{"formula": "wurtzite beryllium monoxide", "sg": "P63mc, No. 186", "case": "P-for-O substitution (P_O), 1 in 36", "xc": "DFT-PBEsol", "substitution energy [eV]": 10.86}
{"formula": "spinel nickel orthogermanate", "case": "Al-for-Ni substitution (Al_Ni), 1 in 8", "xc": "r2SCAN+rVV10", "remark": "doubtful: it includes the strain energy of another functional's geometry", "substitution energy [eV]": -2.93}
{"formula": "trigonal silver fulminate (AgNCO)", "sg": "R-3", "case": "Ge substituting for C, 1 in 6", "xc": "DFT-PBEsol", "substitution energy [eV]": 0.51}
{"formula": "CrMoV2", "sg": "Fm-3m, No. 225", "case": "Hf-for-Mo substitution (Hf_Mo), 1 in 8", "xc": "rev-vdW-DF2", "remark": "doubtful: it includes the strain energy of another functional's geometry", "substitution energy [eV]": 1.18}
{"formula": "L21 InPd2Sc", "case": "Ni-for-Pd substitution (Ni_Pd), 1 in 16", "xc": "DFT-HSE06", "substitution energy [eV]": 1.16}
{"formula": "Pt2SrBa3O9", "sg": "P-3m1, No. 164", "case": "Ca-for-Ba substitution (Ca_Ba) (9-fold site), 1 in 6", "xc": "vdW-DF-cx", "remark": "doubtful: it includes the strain energy of another functional's geometry", "substitution energy [eV]": 1.13}
{"formula": "CsSiP2O7F", "sg": "P21, No. 4", "case": "Sn-for-P substitution (Sn_P) (site 2 of 2), 1 in 8", "xc": "PET-OMat-S (machine-learned potential)", "substitution energy [eV]": 5.28}
{"formula": "MoTaN", "sg": "P4/nmm, No. 129", "case": "Cd-for-Mo substitution (Cd_Mo), 1 in 8", "xc": "DFT-HSE06", "substitution energy [eV]": 3.31}
{"formula": "Lu2Si2O7", "sg": "C2/m", "case": "H substituting for O (site 3 of 3), 1 in 28", "xc": "DFT-PBEsol", "substitution energy [eV]": 6.60}
{"formula": "Ni3S4 (trinickel tetrasulfide)", "sg": "I41/amd, No. 141", "case": "Mn-for-Ni substitution (Mn_Ni) (4-fold site), 1 in 12", "xc": "SevenNet-0 (machine-learned potential)", "substitution energy [eV]": -0.18}
{"formula": "AgMg2BaGe", "sg": "I4mm, No. 107", "case": "Sn-for-Ge substitution (Sn_Ge), 1 in 5", "xc": "TM", "remark": "doubtful: it includes the strain energy of another functional's geometry", "substitution energy [eV]": 0.02}
{"formula": "V2Ta4Si5", "sg": "C2/c, No. 15", "case": "Sb-for-Si substitution (Sb_Si) (next to 3 Si, 5 Ta and 2 V), 1 in 20", "xc": "SevenNet-0 (machine-learned potential)", "substitution energy [eV]": 1.38}